Computed values

r²SCAN gives interstitial O near the interface of amorphous Al2O3 on β-Ga2O3(-201) (0.7 Å into the β-Ga2O3 from interface 1, bonded to 3 Ga at charge +1, bonded to 3 Ga at charge -2) (remark: one site in one model; a metastable level in HSE06; the defect moves or rebonds away from this site; its depth differs with its charge; the same calculation in HSE06 missed its lab check) an ε(0/-1) above the β-Ga2O3 valence band maximum of 2.66 eV.
TASK predicts that a near-interface O vacancy in a-SiO2/β-Ga2O3(-201) (d = 3.1 Å from interface 2 into a-SiO2, local coordination 2 × Si) (remark: one site in one model; a metastable level in HSE06; not converged with the cell's size; the same calculation in HSE06 missed its lab check) has an ε(+1/0) above the β-Ga2O3 valence band maximum of 1.88 eV.